First-principles data

SiC (F-43m), interstitial H at the core of the 30° Shockley partial dislocation with Si core atoms, Burgers vector 1/6⟨112⟩, line along ⟨110⟩, glide plane (111), core structure: glide set, with its core atoms paired along the line, one defect per 12.3 Å of line by r²SCAN (remark: this method missed its lab check in Si) → defect–dislocation binding energy at E$_F$ = E$_V$ + 0.49 eV, positive for attraction 1.55 eV, defect–dislocation binding energy at E$_F$ = E$_V$ + 1.72 eV, positive for attraction 0.72 eV
gallium arsenide GaAs (F-43m), Sb substituting for As at the As-core Lomer edge dislocation, Burgers vector 1/2⟨110⟩, line along ⟨110⟩, glide plane (001), core structure: 5/7 ring, one defect per 16.0 Å of line by dielectric-dependent r²SCAN hybrid on r²SCAN geometries (remark: the same calculation in r2SCAN missed its lab check in Si; the crystal between the cell's cores is strongly sheared) → E$_b$ to the dislocation (q = 0, E$_b$ > 0 attractive) 0.41 eV
Si (Fd-3m), Ta interstitial at the 90° Shockley partial dislocation, Burgers vector 1/6⟨112⟩, line along ⟨110⟩, glide plane (111), core structure: glide set, with the single-period reconstruction, one defect per 15.4 Å of line by HSE06 on r²SCAN geometries (remark: the same calculation in r2SCAN missed its lab check; the clean core has a lower form, which was corrected for) → E$_b$ to the dislocation (q = 0, E$_b$ > 0 attractive) 1.01 eV, E$_b$ to the dislocation (q = +1, E$_b$ > 0 attractive) 1.01 eV
Ge (Fd-3m), Ag on Ge's site at the Lomer edge dislocation, Burgers vector 1/2⟨110⟩, line along ⟨110⟩, glide plane (001), core structure: 5/7 ring, one defect per 16.1 Å of line by r²SCAN (remark: this method missed its lab check in Si; may be much too strong, as the cell's other dislocations add to the shear; the clean dislocation would itself be charged; the crystal between the cell's cores is strongly sheared) → binding energy of the defect to the dislocation, positive for attraction, Fermi level 12% of the way from VBM to CBM, charge state -1 at the core vs +1 in the bulk 1.04 eV
aluminum arsenide AlAs (F-43m), Si substituting for Al at the As core of a 30° Shockley partial, Burgers vector 1/6⟨112⟩, line along ⟨110⟩, glide plane (111), core structure: glide set, with its core atoms paired along the line, one defect per 16.1 Å of line by dielectric-dependent r²SCAN hybrid on r²SCAN geometries (remark: the same calculation in r2SCAN missed its lab check in Si; includes the potential of a charged line, which depends on the cell) → E$_b$ to the dislocation (q = +1, E$_b$ > 0 attractive) 0.07 eV